{"formula": "monoclinic Ag₄Sb₃AsSe₄", "sg": "#6", "xc": "DFT (LDA)", "remark": "doubtful: it includes the strain energy of another functional's geometry", "energy of mixing ΔE_mix (reference states: AgSbSe and AgAsSe, both in space group Pnma) [meV atom⁻¹]": -0.590}
{"formula": "orthorhombic Ag₂SbAsSe₂", "sg": "#31", "xc": "DFT-r2SCAN", "energy of mixing ΔE_mix (reference states: AgSbSe and AgAsSe, both in space group Pnma) [meV atom⁻¹]": -5.506}